DFT results

compound	space group	case	functional	remark	maximum zone-center phonon frequency (no LO-TO splitting) [cm^-1]
CaCo2Si2	I4/mmm	+2% uniaxial strain along [110]	r2SCAN	without LO-TO splitting	393
In2SeI4	I4/mmm	-	PET-OMAD-S (machine-learned potential)	without LO-TO splitting	153
lithium phosphide Li7P	Fm-3m	-	PBEsol	without LO-TO splitting	443
Ba-Hf-Au-Ga compound BaHfAu2Ga2	P-6m2	-	PBEsol	without LO-TO splitting	202